Computed values

DFT-r2SCAN predicts that Al$_{5}$Ga$_{4}$ (space group Cmmm) has a CIE 1976 lightness of 95, a color coordinate a* of 0.00, a CIE b* of 0.00 and a C* value in CIELAB color space of 0.00.

r2SCAN shifted to the HSE06 gap predicts that HfS$_{2}$O$_{8}$ (space group Pnma) has a n$_{∞}$ of 1.75, an ε$_{inf}$ of 3.08, a refractive index n (λ = 589 nm) of 1.77, a long-wavelength refractive-index anisotropy of 0.015, a refractive-index anisotropy at 589 nm of 0.017 and a V-number of 57.

r2SCAN+rVV10 shifted to the HSE06 gap gives PdTaF6 (space group C2/m) a photon energy hν at the 1 per micron onset of direct absorption of 3.45 eV, a calculated blueshift of the absorption onset from the bandgap of 0.02 eV, a photon energy hν at the 10 per micron onset of direct absorption of 4.61 eV, an absorption coefficient at 589 nm from direct transitions of 0.00 per μm and an ideal solar conversion efficiency of a 0.5 micron thick PV cell without phonon-assisted absorption of 0.4 %.

DFT-r2SCAN gives CuNiHfSi$_{2}$ (space group I-4m2) a ⟨ε$_{2}$^inter⟩ (800–2500 nm) of 27.

DFT-r2SCAN gives ordered Hf$_{0.5}$Zr$_{0.5}$Ni$_{2}$In (space group P-6m2) an imaginary part of the interband dielectric function at 3 eV of 16 and an imaginary part of the interband dielectric function at 5 eV of 9.3.

DFT-r2SCAN predicts that Zn$_{3}$NiSr (space group Cmcm) has a maximum ρλ over the transport axes of 22.5 ×10⁻¹⁶ Ω m².

DFT-r2SCAN predicts that Pd$_{3}$Sr$_{2}$As$_{3}$ (space group Immm) has an ω$_{p}$ of 3.21 eV, an rms Fermi velocity ⟨v_F²⟩^(1/2) of 5.12 ×10⁵ m/s, a figure of merit ρ$_{0λ}$ of 26.8 ×10⁻¹⁶ Ω m², a minimum unscreened plasma frequency of 2.49 eV, a maximum plasma frequency of 3.67 eV and a ρλ product along the best axis of 20.8 ×10⁻¹⁶ Ω m².

DFT-r2SCAN gives YB$_{2}$C$_{2}$ (space group P4/mbm) an ω$_{p}$ of 5.20 eV, an rms Fermi velocity ⟨v_F²⟩^(1/2) of 7.59 ×10⁵ m/s, a figure of merit ρ$_{0λ}$ of 15.0 ×10⁻¹⁶ Ω m², a minimum unscreened plasma frequency of 5.11 eV, a maximum plasma frequency of 5.24 eV and a ρλ product along the best axis of 14.1 ×10⁻¹⁶ Ω m².

r2SCAN+U predicts that PtMnF$_{6}$ (space group R-3) has a m*$_{DOS}$ (electrons) of 14 mₑ, a N$_{C}$ (300 K) of 1.3e+21 per cm³, a CB1–CB2 separation within the CBM spin channel of 0.01 eV, an effective mass of a hole (m*$_{h}$) of 35 mₑ, a valence-band density-of-states effective mass of 21 mₑ and a N$_{V}$ (300 K) of 2.3e+21 per cm³.

DFT-r2SCAN gives Cu$_{4}$MgLa$_{2}$Si$_{3}$ (space group P-4m2) a shortest Cu–Si bond length of 2.38 Å, a shortest Mg–Cu bond length of 2.53 Å and a shortest La–Si bond length of 3.16 Å.

r2SCAN+U predicts that Y$_{2}$MnO$_{8}$As (space group I-4m2) has a ratio of bulk to shear moduli (K/G) of 2.49, a v$_{l}$ of 6.77 km s⁻¹, a speed of sound (transverse waves) of 3.46 km s⁻¹, an average sound speed v$_{avg}$ of 3.87 km s⁻¹, a Debye temperature T$_{D}$ of 489 K and a minimum lattice contribution to the thermal conductivity of 1.4 W m-1 K-1.

DFT-r2SCAN predicts that TbSO$_{5}$H (space group P2$_{1}$/c) (remark: 4f levels left out) has an energy above the convex hull of 0.0 meV/atom and a mass per unit volume of 5.08 g/cm^3.

r2SCAN+rVV10 gives CaYTeSe (space group R3m) (remark: metallic, and in good metals electrons carry most of the heat) an electronic thermal conductivity at 300 K from the Wiedemann–Franz law (r2SCAN) of 17 W m-1 K-1, a ratio of bulk to shear moduli (K/G) of 1.61, a v$_{l}$ of 4.64 km s⁻¹, a speed of sound (transverse waves) of 2.70 km s⁻¹, an average sound speed v$_{avg}$ of 3.00 km s⁻¹, a Debye temperature T$_{D}$ of 297 K and a minimum lattice contribution to the thermal conductivity of 0.62 W m-1 K-1.

r2SCAN+rVV10 predicts that ordered Cs$_{1.5}$K$_{0.5}$AuBi (space group Pm) has a 5p orbital population per Cs atom (occupied states) of 6.0, a centroid of the occupied Cs 5p PDOS (E$_{VBM}$ = 0) of -9.77 eV, a 3p orbital population per K atom (occupied states) of 6.0, a centroid of the occupied K 3p PDOS (E$_{VBM}$ = 0) of -15.16 eV, a 5d orbital population per Au atom (occupied states) of 9.8 and a centroid of the occupied Au 5d PDOS (E$_{VBM}$ = 0) of -3.70 eV.

DFT-r2SCAN predicts that RuAgF$_{6}$ (space group R-3) has an energy above the convex hull of 0.0 meV/atom, an E$_{coh}$ of 3.65 eV atom⁻¹ and a mass per unit volume of 4.57 g/cm^3.

DFT-HSE06 gives ordered Cs$_{0.5}$Li$_{0.5}$AgCl$_{2}$ (space group I-42m) a calculated bandgap of 3.2 eV.

DFT-r2SCAN gives Ta$_{4}$TiS$_{8}$ (space group P6$_{3}$/mmc) a zz component of the Ti electric-field-gradient tensor in its principal axis system of 3.64 ×10²¹ V/m², a titanium electric field gradient (EFG) asymmetry parameter of 0.99, a Ti quadrupolar coupling constant C$_{Q}$ (absolute value) of 21.8 MHz and a highest ν$_{NQR}$(Ti) of 4.17 MHz.

r2SCAN+U+rVV10 gives Co$_{2}$AgCsCl$_{8}$ (space group P1) an AFM ordering temperature (T$_{N}$) of 34 K, a molecular-field ordering temperature of 58 K, a paramagnetic Curie–Weiss temperature of -69 K, a bandwidth of the spin-wave dispersion of 8.5 meV, a maximum magnon propagation speed of 6.8 km s⁻¹ and a lowest magnon propagation speed of 1.4 km s⁻¹.

DFT-r2SCAN gives Al$_{3}$Cu$_{2}$Ce (space group P6/mmm) a shortest Cu–Al bond length of 2.57 Å and a shortest Ce–Cu bond length of 3.12 Å.

r2SCAN+rVV10 predicts that InCaNaBr$_{6}$ (space group P-31c) has an energy offset between the first and second valence bands of 0.00 eV.

DFT-r2SCAN gives Al$_{2}$Pd$_{8}$Nb (space group C2/m) a 11 component of the elastic stiffness tensor in Voigt notation of 267 GPa, a 12 component of the elastic stiffness tensor in Voigt notation of 148 GPa, a 13 component of the elastic stiffness tensor in Voigt notation of 111 GPa, a 22 component of the elastic stiffness tensor in Voigt notation of 250 GPa, a 23 component of the elastic stiffness tensor in Voigt notation of 153 GPa and a 33 component of the elastic stiffness tensor in Voigt notation of 301 GPa.

DFT-r2SCAN predicts that Pd8BBi2 (space group C2/m) has a maximum ρλ over the transport axes of 23.7 ×10⁻¹⁶ Ω m².

DFT-r2SCAN gives ZrTiMn2 (space group P4/mmm) an unscreened free-electron (Drude) plasma energy of 5.40 eV, a smallest principal value of unscreened ħω_p of 5.21 eV, a lowest volume plasmon energy E$_{p}$ of 16.62 eV, a Q$_{LSP}$ (−ε′/ε″) at 633 nm of 0.03, a solar absorptance α$_{s}$ (opaque) of 43 % and a luminous transmittance T$_{lum}$ for a 10 nm thin film of 36 %.

DFT-r2SCAN gives Ga$_{2}$CuV (space group P4/mmm) a 11 component of the elastic stiffness tensor in Voigt notation of 229 GPa, a 12 component of the elastic stiffness tensor in Voigt notation of 76.6 GPa, a 13 component of the elastic stiffness tensor in Voigt notation of 89.7 GPa, a 33 component of the elastic stiffness tensor in Voigt notation of 215 GPa, a 44 component of the elastic stiffness tensor in Voigt notation of 93.1 GPa and a 66 component of the elastic stiffness tensor in Voigt notation of 97.2 GPa.